Crystal, Functional, Remark, "Φ_m,eff [eV]"
"crystalline W3ZrN4 in contact with a-HfO2, with 2 interfacial O atoms per nm²", r2SCAN meta-GGA, a learned potential made the glass; this method failed its lab check, 5.066